DFT results

| formula | symmetry | method | result |
|---|---|---|---|
| La2Ge2Bi | Cmmm | r2SCAN+rVV10 | nearest neighbours (Ge–Ge) 2.55 Å; nearest neighbours (Ge–Bi) 3.01 Å; nearest neighbours (La–Ge) 3.17 Å |
| Zr6MnAl2 | P-62m | r2SCAN meta-GGA | nearest neighbours (Zr–Mn) 2.69 Å; nearest neighbours (Zr–Al) 2.98 Å |
| monoclinic Sc2 Te4 Ti1 | C2/m | r2SCAN+rVV10 | nearest neighbours (Ti–Te) 2.84 Å; nearest neighbours (Sc–Te) 2.88 Å |
| trigonal Al2 C2 Cr3 Ti1 | P3m1 | r2SCAN meta-GGA | nearest neighbours (Cr–C) 1.98 Å; nearest neighbours (Ti–C) 2.08 Å; nearest neighbours (Cr–Al) 2.66 Å |
| hexagonal Al6 Th1 Y1 | P$\bar{6}$m2 | r2SCAN meta-GGA | nearest neighbours (Al–Al) 2.70 Å; nearest neighbours (Y–Al) 3.13 Å; nearest neighbours (Th–Al) 3.15 Å |
| tetragonal Ba2 Cu1 O2 Se1 | P4/mmm | r2SCAN meta-GGA | nearest neighbours (Cu–O) 2.01 Å; nearest neighbours (Ba–O) 2.73 Å; nearest neighbours (Ba–Se) 3.41 Å |
| tetragonal N1 Ni2 Rh1 Zn1 | P4/mmm | r2SCAN meta-GGA | nearest neighbours (Ni–N) 1.86 Å; nearest neighbours (Rh–N) 2.02 Å; nearest neighbours (Rh–Zn) 2.63 Å |
| MgMn3CrO8 | Cm | r2SCAN+U | nearest neighbours (Mn–O) 1.86 Å; nearest neighbours (Mg–O) 1.96 Å; nearest neighbours (Cr–O) 1.97 Å |
| C7H5N3OS | P21/c | r2SCAN+rVV10 | nearest neighbours (H–N) 1.06 Å; nearest neighbours (C–H) 1.08 Å; nearest neighbours (C–N) 1.29 Å; nearest neighbours (C–O) 1.36 Å; nearest neighbours (C–C) 1.39 Å; nearest neighbours (C–S) 1.65 Å |
| tetragonal Al3 Au4 In1 Y2 | P$\bar{4}$m2 | r2SCAN meta-GGA | nearest neighbours (Au–Al) 2.44 Å; nearest neighbours (Au–In) 2.70 Å; nearest neighbours (Y–Au) 3.29 Å |
| trigonal Cl6 Cs1 Tc1 Tl1 | P$\bar{3}$1c | r2SCAN+rVV10 | nearest neighbours (Tc–Cl) 2.36 Å; nearest neighbours (Tl–Cl) 3.21 Å; nearest neighbours (Cs–Cl) 3.36 Å |
| SrVCoP2 | I-4m2 | r2SCAN meta-GGA | nearest neighbours (Co–P) 2.31 Å; nearest neighbours (V–P) 2.31 Å; nearest neighbours (Sr–P) 3.23 Å |
| trigonal Ce1 Mn1 O8 P2 | P$\bar{3}$m1 | r2SCAN+U | nearest neighbours (P–O) 1.53 Å; nearest neighbours (Mn–O) 2.14 Å; nearest neighbours (Ce–O) 2.40 Å |
| Sr3NiGa3 | C2/m | r2SCAN meta-GGA | nearest neighbours (Ni–Ga) 2.42 Å; nearest neighbours (Ga–Ga) 2.76 Å; nearest neighbours (Sr–Ga) 3.22 Å |
| TiTaFe4 | P-3m1 | r2SCAN meta-GGA | nearest neighbours (Fe–Fe) 2.39 Å; nearest neighbours (Ti–Fe) 2.79 Å; nearest neighbours (Ta–Fe) 2.82 Å |
| CrI2Br | C2/m | r2SCAN+U+rVV10 | nearest neighbours (Cr–Br) 2.53 Å; nearest neighbours (Cr–I) 2.72 Å |
| Li2ZnPdF8 | Cmmm | r2SCAN meta-GGA | nearest neighbours (Zn–F) 1.89 Å; nearest neighbours (Pd–F) 1.91 Å; nearest neighbours (Li–F) 1.94 Å |
| orthorhombic Ca4 Cu1 Ga3 | Pmm2 | r2SCAN meta-GGA | nearest neighbours (Cu–Ga) 2.46 Å; nearest neighbours (Ga–Ga) 2.66 Å; nearest neighbours (Ca–Cu) 3.01 Å; nearest neighbours (Ca–Ga) 3.08 Å |
| Rh2ZnB | Cmcm | r2SCAN meta-GGA | nearest neighbours (Rh–B) 2.16 Å; nearest neighbours (Zn–B) 2.47 Å |
| triclinic C$_{13}$H$_{32}$Br$_{2}$N$_{2}$O$_{2}$ | P1 | r2SCAN+rVV10 | nearest neighbours (H–O) 0.97 Å; nearest neighbours (C–H) 1.09 Å; nearest neighbours (C–N) 1.49 Å; nearest neighbours (H–Br) 2.27 Å |
| Sr2(Cl2)(SeO4)2 | C2/m | r2SCAN meta-GGA | nearest neighbours (Se–O) 1.62 Å; nearest neighbours (Cl–Cl) 1.99 Å; nearest neighbours (Sr–O) 2.40 Å |
| trigonal Ag1 F6 Mg1 Ru1 | P$\bar{3}$1c | r2SCAN meta-GGA | nearest neighbours (Mg–F) 2.00 Å; nearest neighbours (Ru–F) 2.01 Å; nearest neighbours (Ag–F) 2.44 Å |
| monoclinic F6 Fr1 Rb5 | C2/m | r2SCAN meta-GGA | nearest neighbours (Rb–F) 2.75 Å; nearest neighbours (Fr–F) 2.99 Å |
| Ni6ZnAl3 | P21/m | r2SCAN meta-GGA | nearest neighbours (Ni–Al) 2.40 Å; nearest neighbours (Ni–Zn) 2.40 Å; nearest neighbours (Ni–Ni) 2.46 Å |